| Compound | Symmetry | System | Method | Remark | Result |
|---|---|---|---|---|---|
| tetragonal CaMnRuGe2 | I-4m2, No. 119 | (100)-oriented surface, 8.0 Å thick film | r2SCAN | - | magnetization M 0.68 μB/atom |
| PtPdCu2 | - | thin film exposing the (110) face, ~8 Å thick, outermost Cu replaced by Mg | HSEsol | - | work function 4.22 eV |
| tetragonal Ti3MnPd4 | P4/mmm, No. 123 | - | r2SCAN | - | softest optical mode frequency at q = 0 (negative if unstable) 66.51 1/cm |
| cubic Ca6ZrSe8 | Fm-3m, No. 225 | neutral calcium interstitial (Ca_i), 30-atom cell, chemical potentials of the pure elements | AM05 | doubtful: it includes the strain energy of another functional's geometry | formation energy E_f -1.58 eV |
| monoclinic ordered Cd0.75Hg0.25Se | Pm, No. 6 | neutral vacant selenium site (Va_Se) (site 1 of 4), 32-site supercell | r2SCAN | - | computed widest gap in the density of states around EF 1.258 eV; computed occupied-unoccupied gap 1.258 eV |
| La9AlSn2 | P4/mmm | Bi substituting for Sn, 1 in 4 | r2SCAN | - | ΔE_sub -0.19 eV |
| monoclinic In6NPAs4 | C2, No. 5 | neutral vacant indium site (Va_In) (site 2 of 3), 36-atom cell, chemical potentials of the pure elements | r2SCAN | - | formation energy E_f 3.84 eV |
| monoclinic ordered MoP1.5As0.5 | Cm, No. 8 | (010)-oriented surface, 6.3 Å thick film | r2SCAN | - | mean NN distance 2.308 angstrom; film thickness (nucleus to nucleus) 5.181 angstrom; minimum nearest-neighbour distance 2.199 angstrom |
| tetragonal Cu14ZnIn | P4/mmm, No. 123 | neutral hydrogen in an interstitial position (H_i), 32-atom cell, chemical potentials of the pure elements | HSE06 | doubtful: it includes the strain energy of another functional's geometry | formation energy E_f 0.35 eV |
| tetragonal RuIr2Cu2Al4 | I-4m2, No. 119 | - | optB88-vdW | doubtful: it includes the strain energy of another functional's geometry | ΔEf -0.06 eV per atom |
| monoclinic YNi4Zn8 | C2/m, No. 12 | neutral nitrogen in an interstitial position (N_i), 26-atom cell, chemical potentials of the pure elements | PBEsol | - | formation energy E_f 0.21 eV |
| monoclinic ordered Cs0.2Rb0.8F | C2/m, No. 12 | (100)-oriented surface, 17.4 Å thick film | optPBE-vdW | - | conduction band minimum below the vacuum level 1.99 eV |